Relaxed structures from a DFT study of interstitial H near the interface of SiO2 on the polar faces of 4H-SiC (model 3)

They can include metastable forms and reference structures, such as a clean host or a free molecule. Learned potentials proposed many of the starting structures, and made any amorphous part.

A periodic cell (C182H17O124Si238, charge -1), relaxed in HSE06:
561
Lattice="10.6704 11.089 0 -11.524 11.089 0 -0.2774 0.1456 26.3739" pbc="T T T"
C 4.117 4.498 0.608
C 3.269 7.49 0.592
C 3.683 15.581 0.619
C 2.845 18.569 0.593
C -0.973 3.016 0.739
C -5.593 9.641 0.688
C 5.504 9.652 0.686
C -3.496 11.876 0.682
C 7.603 11.883 0.677
C -6.499 12.615 0.706
C 4.597 12.617 0.715
C -1.398 14.102 0.739
C -4.391 14.856 0.68
C 6.697 14.853 0.693
C 0.033 0.056 0.754
C 1.952 2.184 0.754
C 1.15 5.222 0.753
C -1.806 5.969 0.798
C -4.792 6.707 0.774
C 6.309 6.714 0.765
C 0.329 8.173 0.8
C -2.588 8.98 0.82
C 8.509 8.979 0.822
C -8.69 10.412 0.836
C 2.406 10.414 0.841
C -0.393 11.144 0.758
C 1.525 13.273 0.76
C 0.722 16.31 0.756
C -2.232 17.058 0.8
C -0.097 19.262 0.8
Si -7.815 13.843 1.242
Si 0.722 3.5 1.348
Si -2.256 4.245 1.331
Si 2.861 5.744 1.27
Si -6.091 7.938 1.313
Si 5.007 7.946 1.305
Si -6.915 10.884 1.287
Si 4.181 10.888 1.294
Si -1.757 12.354 1.285
Si 9.341 12.356 1.286
Si -4.791 13.118 1.315
Si 6.305 13.117 1.323
Si 3.281 13.84 1.254
Si 0.295 14.588 1.35
Si -2.679 15.334 1.329
Si -5.68 16.074 1.306
Si 5.411 16.07 1.318
Si 2.432 16.828 1.278
Si -0.11 6.457 1.377
Si -3.074 7.204 1.356
Si 2.024 8.661 1.381
Si -0.872 9.446 1.416
Si -3.926 10.181 1.376
Si 7.173 10.186 1.372
Si -0.536 17.547 1.378
Si -3.499 18.295 1.357
Si 1.6 19.747 1.378
Si -1.298 20.536 1.416
Si -9.902 11.635 1.627
Si 1.194 11.635 1.631
C 0.743 3.5 3.236
C -2.247 4.238 3.222
C 2.881 5.732 3.18
C -3.085 7.216 3.237
C -6.093 7.94 3.205
C 5.006 7.943 3.199
C -3.935 10.162 3.244
C 7.164 10.164 3.242
C -6.933 10.888 3.199
C 4.165 10.889 3.205
C -1.798 12.366 3.204
C 9.3 12.366 3.205
C -4.801 13.112 3.2
C 6.297 13.111 3.208
C -7.806 13.852 3.166
C 3.292 13.851 3.175
C 0.317 14.589 3.237
C -2.673 15.327 3.219
C -5.669 16.071 3.194
C 5.426 16.069 3.204
C 2.454 16.82 3.185
C -3.511 18.306 3.237
C -0.102 6.459 3.257
C 2.037 8.666 3.264
C -0.923 9.426 3.289
C -0.527 17.55 3.258
C 1.611 19.755 3.263
C -1.349 20.517 3.289
C -9.913 11.633 3.415
C 1.185 11.633 3.418
Si 2.454 4.003 3.832
Si -3.526 5.475 3.845
Si 4.58 6.217 3.832
Si -5.227 11.388 3.847
Si -3.089 13.599 3.838
Si 8.009 13.599 3.844
Si -6.092 14.346 3.82
Si 5.006 14.345 3.829
Si 2.029 15.092 3.837
Si -3.952 16.565 3.84
Si 4.153 17.304 3.841
Si 0.308 1.794 3.912
Si -0.537 4.737 3.868
Si 1.606 6.945 3.875
Si -1.375 7.696 3.885
Si -4.378 8.431 3.854
Si 6.719 8.434 3.851
Si -7.357 9.169 3.866
Si 3.739 9.17 3.865
Si 0.765 9.886 3.949
Si -2.221 10.653 3.875
Si 8.877 10.654 3.878
Si 5.871 11.388 3.854
Si -8.183 12.138 3.888
Si 2.915 12.139 3.894
Si -0.119 12.883 3.911
Si -0.962 15.826 3.865
Si 1.182 18.034 3.877
Si -1.801 18.787 3.884
Si 0.339 20.975 3.949
C 2.457 4.001 5.734
C -3.522 5.475 5.737
C 4.583 6.217 5.726
C -4.378 8.428 5.743
C 6.719 8.428 5.739
C -5.227 11.385 5.735
C 5.873 11.385 5.743
C -3.09 13.602 5.732
C 8.009 13.601 5.738
C -6.086 14.347 5.715
C 5.014 14.345 5.723
C 2.035 15.091 5.735
C -3.949 16.565 5.731
C 4.159 17.305 5.734
C 0.319 1.789 5.788
C -0.529 4.74 5.758
C 1.608 6.951 5.763
C -1.38 7.695 5.771
C -7.359 9.174 5.757
C 3.738 9.174 5.755
C 0.762 9.902 5.816
C -2.23 10.649 5.761
C 8.868 10.649 5.766
C -8.197 12.135 5.77
C 2.902 12.137 5.775
C -0.108 12.878 5.786
C -0.953 15.83 5.754
C 1.185 18.04 5.767
C -1.805 18.785 5.77
C 0.334 20.99 5.818
Si -4.804 13.113 6.346
Si -5.661 16.074 6.347
Si 0.753 3.514 6.393
Si -2.236 4.242 6.365
Si 2.884 5.721 6.376
Si -0.099 6.465 6.393
Si -3.091 7.199 6.374
Si -6.084 7.935 6.376
Si 5.012 7.936 6.37
Si 2.04 8.669 6.41
Si -0.953 9.416 6.409
Si 7.155 10.148 6.371
Si -3.944 10.151 6.365
Si -6.927 10.894 6.383
Si 4.171 10.894 6.384
Si -9.914 11.643 6.407
Si 1.184 11.643 6.405
Si -1.812 12.375 6.381
Si 9.286 12.376 6.39
Si 6.296 13.113 6.358
Si -7.786 13.864 6.369
Si 3.315 13.866 6.376
Si 0.331 14.604 6.387
Si -2.662 15.333 6.355
Si 5.439 16.071 6.358
Si 2.463 16.809 6.384
Si -0.522 17.555 6.39
Si -3.518 18.289 6.365
Si 1.615 19.758 6.413
Si -1.381 20.505 6.414
C -2.228 4.247 8.241
C -3.943 10.145 8.243
C -1.807 12.371 8.25
C -4.806 13.11 8.223
C 6.295 13.11 8.236
C -7.793 13.862 8.247
C -2.652 15.338 8.231
C -5.664 16.074 8.229
C 5.438 16.072 8.238
C -3.51 18.29 8.244
C 0.756 3.513 8.28
C 2.881 5.723 8.263
C -0.092 6.474 8.279
C -3.084 7.202 8.253
C -6.086 7.932 8.259
C 5.008 7.931 8.253
C 2.034 8.673 8.294
C -0.947 9.423 8.289
C 7.157 10.137 8.25
C -6.935 10.892 8.26
C 4.162 10.889 8.259
C -9.918 11.643 8.296
C 1.181 11.645 8.292
C 9.292 12.373 8.261
C 3.309 13.866 8.253
C 0.337 14.604 8.27
C 2.462 16.81 8.272
C -0.514 17.564 8.275
C 1.611 19.763 8.297
C -1.377 20.509 8.298
Si -4.368 14.844 8.827
Si 2.038 2.283 8.922
Si -0.959 3.008 8.895
Si -3.939 3.758 8.855
Si 4.15 4.489 8.885
Si 1.178 5.238 8.916
Si -1.799 5.972 8.891
Si -4.791 6.705 8.876
Si 6.308 6.712 8.861
Si 3.305 7.437 8.921
Si 0.328 8.195 8.944
Si -2.651 8.926 8.901
Si -5.651 9.656 8.88
Si 5.445 9.656 8.879
Si -8.639 10.402 8.917
Si 2.457 10.4 8.914
Si -0.533 11.149 8.923
Si 10.562 11.148 8.932
Si -3.516 11.874 8.851
Si 7.584 11.869 8.859
Si -6.522 12.626 8.867
Si 4.575 12.624 8.871
Si 1.618 13.373 8.92
Si -1.375 14.094 8.868
Si 3.738 15.578 8.909
Si 0.758 16.328 8.914
Si -2.222 17.068 8.875
Si 2.882 18.527 8.926
Si -0.095 19.285 8.945
Si -3.078 20.003 8.915
C -3.933 3.757 10.717
C -4.781 6.708 10.747
C 7.58 11.85 10.716
C -3.521 11.868 10.716
C -6.532 12.625 10.746
C 4.562 12.617 10.741
C -1.372 14.085 10.742
C -4.361 14.848 10.685
C -5.206 17.804 10.734
C -0.114 0.066 10.834
C -0.963 3.001 10.778
C 4.142 4.489 10.774
C 1.174 5.242 10.81
C -1.783 5.976 10.77
C 3.296 7.431 10.826
C -2.637 8.931 10.787
C 5.442 9.645 10.757
C -5.653 9.65 10.759
C -8.642 10.406 10.808
C 2.45 10.402 10.802
C -0.539 11.162 10.826
C -9.482 13.379 10.825
C 1.623 13.38 10.82
C 3.737 15.579 10.805
C 0.755 16.332 10.807
C -2.201 17.073 10.755
C 2.873 18.522 10.829
C -3.064 19.988 10.819
C 0.333 8.21 10.858
C -0.087 19.299 10.86
Si -4.803 13.115 11.265
Si 6.294 13.101 11.267
Si -2.64 15.338 11.297
Si -5.651 16.076 11.292
Si 0.732 3.518 11.418
Si -2.232 4.251 11.384
Si -5.204 4.982 11.376
Si -3.068 7.193 11.392
Si -6.071 7.915 11.386
Si 5.021 7.918 11.38
Si -3.939 10.148 11.363
Si 7.158 10.135 11.37
Si -6.924 10.892 11.384
Si 4.168 10.887 11.381
Si -9.921 11.649 11.437
Si 1.181 11.652 11.429
Si -1.857 12.387 11.412
Si 9.233 12.38 11.437
Si 0.317 14.606 11.404
Si -3.498 18.246 11.424
Si 2.866 5.702 11.474
Si -0.094 6.477 11.463
Si -9.044 8.696 11.491
Si 2.045 8.695 11.49
Si -0.95 9.447 11.496
Si -7.766 13.869 11.464
Si 3.342 13.864 11.482
Si 2.453 16.79 11.481
Si -0.508 17.568 11.457
Si -1.374 20.528 11.508
C 6.283 13.052 13.046
C -4.808 13.098 13.071
C -2.612 15.35 13.116
C -5.668 16.081 13.103
C -2.209 4.266 13.23
C -5.212 4.983 13.212
C -3.057 7.181 13.238
C 5.027 7.879 13.249
C -3.955 10.135 13.232
C 7.147 10.096 13.23
C 0.71 3.522 13.291
C -6.068 7.887 13.253
C -6.903 10.89 13.264
C 4.18 10.869 13.255
C -9.918 11.684 13.317
C 1.179 11.681 13.308
C -1.912 12.403 13.333
C 9.178 12.386 13.34
C 0.286 14.614 13.281
C -3.494 18.193 13.345
C 2.86 5.679 13.431
C -0.067 6.495 13.374
C -9.011 8.726 13.426
C 2.078 8.72 13.427
C -7.726 13.875 13.442
C 3.373 13.863 13.436
C 2.439 16.767 13.429
C -0.484 17.582 13.373
C -0.938 9.479 13.452
C -1.367 20.549 13.464
Si 5.893 11.402 13.744
Si 0.222 1.799 13.833
Si 4.63 6.141 13.846
Si -4.341 8.369 13.789
Si 6.743 8.352 13.818
Si -5.195 11.435 13.751
Si -0.185 12.891 13.822
Si -3.24 13.752 13.834
Si -0.58 4.767 13.905
Si -8.164 12.115 13.908
Si 2.937 12.115 13.899
Si 7.792 13.716 13.924
Si -5.873 14.397 13.868
Si -1.004 15.856 13.875
Si -3.986 16.358 13.856
Si 4.21 17.228 13.87
Si 2.387 3.913 14.034
Si -3.527 5.397 13.957
Si 1.635 6.998 14.033
Si -1.406 7.701 13.959
Si -7.231 9.165 13.952
Si 3.855 9.156 13.957
Si -2.317 10.673 13.969
Si 8.775 10.665 13.976
Si 5.27 14.332 13.952
Si 1.977 14.997 14.025
Si 1.23 18.086 14.031
Si -1.809 18.776 13.997
Si -10.29 9.997 14.056
Si 0.804 10.001 14.052
C -4.359 14.825 15.078
C 6.624 14.338 15.2
O 0.089 1.874 15.446
H -3.429 5.766 15.378
H -1.466 7.658 15.44
O 6.711 8.243 15.44
O -4.37 8.283 15.416
O 5.955 11.46 15.367
O -5.061 11.662 15.367
O -0.339 12.964 15.434
O -0.787 4.851 15.545
O 4.856 5.923 15.454
O -8.099 11.926 15.53
O 2.986 11.927 15.522
O -1.306 15.936 15.507
O 4.358 17.059 15.488
H -1.831 18.743 15.479
O -6.854 9.146 15.582
O 4.223 9.1 15.59
O -2.628 10.696 15.605
O 8.455 10.669 15.609
O 2.061 3.628 15.668
O 1.733 7.176 15.677
O -10.084 10.245 15.702
O 1.006 10.249 15.7
O 1.622 14.729 15.66
O 1.344 18.278 15.673
H -4.353 14.82 16.162
H 6.741 14.784 16.174
Si -3.974 11.108 16.424
Si 7.097 11.063 16.425
Si 1.015 2.648 16.508
Si -5.517 8.744 16.453
Si 5.564 8.728 16.474
Si 0.586 13.742 16.497
Si -9.128 11.257 16.58
Si 1.965 11.262 16.576
Si 4.721 6.035 17.048
Si -0.545 4.883 17.13
Si -6.381 6.066 17.079
Si -0.999 15.98 17.091
Si 1.869 6.761 17.234
O -4.776 9.953 17.246
Si 1.439 17.859 17.231
O 6.331 9.899 17.289
O -9.818 12.534 17.321
O 1.269 12.54 17.317
O 7.458 12.24 17.448
O 0.026 3.421 17.528
O 3.191 5.891 17.479
O -5.838 7.544 17.486
O 5.246 7.505 17.485
O -3.603 12.284 17.453
O -0.425 14.521 17.492
O 0.178 16.956 17.51
O 2.763 17.012 17.542
O 0.626 5.858 17.582
O -8.388 10.536 17.81
O 2.716 10.546 17.803
O -6.02 15.921 17.769
O 5.084 15.961 17.797
O -1.741 5.489 18.047
O -2.187 16.592 18.016
O 1.842 7.872 18.412
O 1.373 18.967 18.409
Si -3.913 12.745 18.944
Si 7.163 12.726 18.929
O 6.619 14.245 18.992
O -4.485 14.254 18.996
Si -5.797 15.179 19.18
Si 5.322 15.186 19.188
Si -1.457 6.293 19.449
O -0.57 7.667 19.429
Si -8.524 10.538 19.42
Si 2.593 10.544 19.413
Si -1.896 17.364 19.437
O -1.019 18.743 19.441
O -7.051 14.255 19.618
O 4.06 14.275 19.638
Si 0.929 8.234 19.712
O -4.982 11.762 19.675
O 6.082 11.767 19.679
Si 0.479 19.319 19.721
O -9.944 9.839 19.847
O 1.173 9.843 19.837
O 8.56 12.636 19.751
O -2.523 12.688 19.776
O -7.272 9.626 19.92
O 3.84 9.623 19.912
O -2.911 6.729 19.983
O -3.347 17.768 20
O -8.466 12.033 20.061
O 2.656 12.037 20.055
O -5.064 5.209 20.326
O -5.54 16.305 20.307
O -0.695 5.223 20.412
O -1.111 16.268 20.354
O -5.23 7.863 20.497
O 5.883 7.865 20.52
Si -4.307 6.565 20.761
Si -7.674 13.27 20.751
Si 3.434 13.278 20.757
Si -4.751 17.632 20.773
Si -6.321 8.935 21.026
Si 4.783 8.939 21.032
O 1.376 7.639 21.165
O 0.941 18.72 21.168
Si -5.24 11.686 21.282
Si 5.852 11.693 21.288
Si 8.636 12.732 21.352
Si -2.472 12.781 21.381
O -5.506 10.156 21.733
O 5.587 10.163 21.743
O -6.495 12.624 21.655
O 4.605 12.636 21.676
O -8.583 14.152 21.749
O -1.623 3.129 21.769
Si -0.738 4.466 21.833
O 2.504 14.143 21.752
O -2.108 14.278 21.815
Si -1.167 15.584 21.812
O -7.279 8.133 22.041
O 3.822 8.142 22.046
O 9.686 11.691 21.992
O -1.403 11.759 22.017
O -3.922 12.328 21.969
O 7.182 12.321 21.963
O 2.797 5.712 22.099
O 2.365 16.79 22.093
O -3.959 6.406 22.338
Si 2.478 7.29 22.297
O -4.415 17.431 22.349
Si 2.049 18.368 22.294
O 0.71 4.144 22.441
O 0.27 15.227 22.426
Si 2.309 4.262 22.621
Si 1.869 15.343 22.618
O -1.873 16.649 22.78
O -1.49 5.436 22.86
O 8.788 9.589 23.278
O -2.353 9.66 23.28
Si -2.861 5.999 23.436
Si 9.505 11.033 23.446
Si -3.276 17.055 23.42
Si -1.6 11.082 23.461
O 2.027 7.613 23.858
O 1.611 18.678 23.862
O -11.223 11.049 24.121
O -0.132 11.051 24.13
O 2.72 4.193 24.202
O 2.262 15.278 24.205
O -2.386 7.291 24.265
O -2.913 18.332 24.319
Si -3.016 8.739 24.432
Si -3.46 19.816 24.438
O -3.452 5.007 24.536
O 6.457 8.671 24.527
O -2.504 11.941 24.479
O 8.582 11.871 24.46
O -3.735 15.946 24.473
O -4.619 8.599 24.553
O 4.81 15.133 24.645
O -6.238 15.25 24.616
O -7.111 9.08 24.696
O 3.964 9.122 24.7
O -5.123 11.074 24.68
O 5.926 11.151 24.695
O -4.44 13.493 24.684
O 6.796 13.56 24.673
O 4.072 6.415 24.77
O 3.657 17.463 24.772
Si 3.916 4.833 25.114
Si -7.914 7.708 25.057
Si 3.17 7.743 25.056
Si 3.472 15.884 25.122
Si -5.695 9.65 25.212
Si 5.38 9.704 25.206
Si -3.941 12.073 25.207
Si 7.165 12.097 25.198
Si -4.769 14.958 25.201
Si 6.307 14.971 25.219
Si -10.705 11.489 25.576
Si 0.393 11.49 25.582
O 1.36 1.97 25.728
O 0.937 13.058 25.734
O -2.538 9.414 25.811
O 8.562 9.393 25.812
O -9.357 10.558 25.802
O 1.739 10.557 25.807
H -1.216 3.185 26.016
H 0.816 5.36 26.03
H 6.052 6.864 26.045
H -6.769 12.744 25.982
H 4.324 12.747 25.991
H -1.639 14.272 26.016
H 0.392 16.448 26.033
H -2.052 6.134 26.083
H -5.049 6.85 26.054
H 0.051 8.33 26.078
H -2.479 17.223 26.085
H -0.377 19.419 26.077
